With LC-ωPBE-D3(BJ)/SMD//B3LYP-D4, we obtain for the neutral hydrolysis of the Si–H bond of SiGe in aqueous media (cluster model: Si(GeH₃)₂(SiH₃)–H) (associative pathway in pure water, 3 extra explicit H2O) (remark: this method missed its lab check) a maximum Gibbs energy rise from the reactants or any minimum to a later transition state at 25 °C of 143.8 kJ mol⁻¹ and a lg(k/s⁻¹) per bond from Eyring theory in pure H2O at 25 °C of -12.4.

Calculations on Ga–N bond rupture by aqueous OH⁻ attack on the [Ga(OH)₃–NH₂]⁻ cluster used to model GaN in alkali (3 additional explicit water molecules, 1 M etchant, hydrolysis) with ωB97M-V/SMD//B3LYP-D4 (remark: this method missed its lab check; continuum solvation is poor at so high a charge; the metal has fewer neighbors than in many solids, so may react far more easily than its film; the metal may hold too few waters; ωB97M-V's barriers on metals are below measured ones) yield a maximum Gibbs energy rise from the reactants or any minimum to a later transition state at 25 °C of 14.2 kJ mol⁻¹ and a lg(k/s⁻¹) per bond from Eyring theory at 25 °C and c(etchant) = 1 mol/L of 10.3.

Calculations on the aqueous cleavage of the Si-O bond of Si(OSiH3)2(OH)-OSiH3 (a cluster model of SiO2) by H3PO4 (3 further explicit waters, etchant at 1 mol/L, an alternative to the lowest path found, associative path) with LC-ωPBE-D3(BJ)/SMD//B3LYP-D4 (remark: this method missed its lab check) yield a maximum Gibbs energy rise from the reactants or any minimum to a later transition state at 25 °C of 78.2 kJ mol⁻¹.

Calculations on the aqueous cleavage of the Si-O bond of SiF3-OSO2OH (a cluster model of SiO2 in sulfuric acid) by F⁻ (microsolvated by 3 extra waters, 1 mol/L etchant, associative route, not the most favorable path found) with r2SCAN-D4/SMD//B3LYP-D4 (remark: this method missed its lab check) yield a maximum Gibbs energy rise from the reactants or any minimum to a later transition state at 25 °C of 20.4 kJ mol⁻¹.

With PBE0-D3(BJ)/SMD//B3LYP-D4, we obtain for the bond-cleaving attack of water, assisted by H₃PO₄, on the Si–O bond of the SiON cluster model Si(OSiH₃)₂(NH₂)-OSiH₃ in the aqueous phase (3 additional explicit water molecules, 1 M etchant, associative mechanism) (remark: this method missed its lab check) a maximum Gibbs energy rise from the reactants or any minimum to a later transition state at 25 °C of 33.3 kJ mol⁻¹ and a lg(k/s⁻¹) per bond from Eyring theory at 25 °C and c(etchant) = 1 mol/L of 7.0.

Calculations on H₂SO₄-assisted hydrolysis of the Si–O bond in the SiO₂ cluster model Si(OSiH₃)₂(OH)-OSiH₃ in aqueous solution (3 additional explicit water molecules, 1 M preassociated etchant, associative pathway) with PBE0-D3(BJ)/SMD//B3LYP-D4 (remark: this method missed its lab check) yield a maximum Gibbs energy rise from the reactants or any minimum to a later transition state at 25 °C of 77.6 kJ mol⁻¹ and a log10 of the pseudo-first-order Eyring rate constant per bond in s⁻¹ at 25 °C and 1 mol/L preassociated etchant of -0.8.

Calculations on aqueous-phase scission of the gallium–oxygen bond in Ga(OH)F(H₂O)-OGa(OH)₂(H₂O) (a molecular model for Ga₂O₃) by HCl (microsolvated by 3 additional H2O, c(preassociated etchant) = 1 mol/L, entering ligand first adds to the metal center) with PBE0-D3(BJ)/SMD//B3LYP-D4 (remark: this method missed its lab check; the metal has fewer neighbors than in many solids, so may react far more easily than its film; the metal may hold too few waters; ωB97M-V's barriers on metals are below measured ones; forms with a further bridge, which can be much lower, were left out) yield a maximum Gibbs energy rise from the reactants or any minimum to a later transition state at 25 °C of 43.7 kJ mol⁻¹ and a log10 of the pseudo-first-order Eyring rate constant per bond in s⁻¹ at 25 °C and 1 mol/L preassociated etchant of 5.1.

With ωB97M-V/C-PCM//B3LYP-D4, we obtain for the aqueous oxidation of the Si-Ge bond of SiH2(OH)-Ge(SiH3)3 (a cluster model of SiGe) by H2O2 (3 further explicit waters, etchant at 1 mol/L, an alternative to the lowest path found, multistep oxidation) (remark: this method missed its lab check; ωB97M-V's barriers for Ge and SiGe are far above those from measured etch rates) a maximum Gibbs energy rise from the reactants or any minimum to a later transition state at 25 °C of 91.7 kJ mol⁻¹.

Calculations on the aqueous cleavage of the Si-F bond of Si(OSiH3)(OH)2-F (a cluster model of fluorinated SiO2) by acid hydrolysis with H3O⁺ (3 additional explicit water molecules, 1 M etchant, associative mechanism) with LC-ωPBE-D3(BJ)/SMD//B3LYP-D4 (remark: this method missed its lab check; probably too high, as the hydronium must stay beside the bond) yield a maximum Gibbs energy rise from the reactants or any minimum to a later transition state at 25 °C of 103.2 kJ mol⁻¹ and a lg(k/s⁻¹) per bond from Eyring theory at 25 °C and c(etchant) = 1 mol/L of -5.3.

With PBE0-D3(BJ)/SMD//B3LYP-D4, we obtain for the aqueous cleavage of the Si-H bond of Si(GeH3)(SiH3)(OH)-H (a cluster model of SiGe) by OH⁻ (3 further explicit waters, etchant at 1 mol/L, associative path) (remark: this method missed its lab check) a maximum Gibbs energy rise from the reactants or any minimum to a later transition state at 25 °C of 53.5 kJ mol⁻¹ and a lg(k/s⁻¹) per bond from Eyring theory at 25 °C and c(etchant) = 1 mol/L of 3.4.

With r2SCAN-D4/SMD//B3LYP-D4, we obtain for the hydrolysis of the Si-Si bond in Si(SiH₃)(OH)F-SiH₃ (a cluster model of silicon) in aqueous solution (associative pathway in pure water, 3 extra explicit H2O) (remark: this method missed its lab check) a maximum Gibbs energy rise from the reactants or any minimum to a later transition state at 25 °C of 72.8 kJ mol⁻¹ and a lg(k/s⁻¹) per bond from Eyring theory in pure H2O at 25 °C of 0.0.

Calculations on aqueous-phase scission of the indium–nitrogen bond in In(OH)₂(H₂O)-NH₂ (a molecular model for InN) by HCl (microsolvated by 3 additional H2O, c(preassociated etchant) = 1 mol/L, entering ligand first adds to the metal center) with ωB97M-V/C-PCM//B3LYP-D4 (remark: this method missed its lab check; the metal has fewer neighbors than in many solids, so may react far more easily than its film; the metal may hold too few waters; ωB97M-V's barriers on metals are below measured ones) yield a maximum Gibbs energy rise from the reactants or any minimum to a later transition state at 25 °C of 49.2 kJ mol⁻¹ and a log10 of the pseudo-first-order Eyring rate constant per bond in s⁻¹ at 25 °C and 1 mol/L preassociated etchant of 4.2.